At the ωB97X-D3(BJ) level, gaseous LaCl3(C2H4)⁻ (doublet, anion of: trichloro(ethylene)lanthanum) shows a distance from the La centre to the nearest ligand Cl atom of 2.686 Å, a maximum centre-to-ligand La–Cl distance of 2.700 Å, a distance from the La centre to the nearest ligand C atom of 2.665 Å, a maximum centre-to-ligand La–C distance of 2.678 Å, a smallest C2H4-La-Cl angle of 105 degrees and a largest C2H4-La-Cl angle of 108 degrees.
According to ωB97X-D3(BJ), gaseous LaCl2(NCO)⁺ (doublet, cation of: dichloro(isocyanato)lanthanum) has a distance from the La centre to the nearest ligand Cl atom of 2.504 Å, a maximum centre-to-ligand La–Cl distance of 2.606 Å, a La–N interatomic distance of 2.401 Å, a Cl-La-Cl bond angle of 111 deg, a smallest Cl–La–N valence angle of 62 deg and a widest angle at lanthanum between La–Cl and La–N bonds of 109 deg.